Calculated properties

uncovered (-111) face of HfO₂ in the monoclinic phase, one impact of a neutral 25 eV Br atom, normal incidence, aimed 0.1 Å from the highest Hf atom, on a line passing 1.69 Å from O at the top and 0.10 Å from Hf 0.9 Å below the top, slab at 0 K
functional: r2SCAN molecular dynamics
remark: not checked against measurements; the total energy wasn't well conserved; one trajectory, not a mean
kinetic energy retained by the reflected bromine: 3.54 eV
fraction of incident energy retained by the reflected Br: 14.2 %